Simulation summary

monoclinic BaFe2O6Ti (space group C2, #5) / r2SCAN+U / largest site-resolved magnetic moment: 3.95 μ_B / magnetization: 0.00 T / FM stabilisation energy against the most favourable competing order: -87 meV per magnetic atom
Ni2FeF7 (space group P21212) / r2SCAN+U / largest site-resolved magnetic moment: 4.08 μ_B / magnetization: 0.00 T / FM stabilisation energy against the most favourable competing order: -52 meV per magnetic atom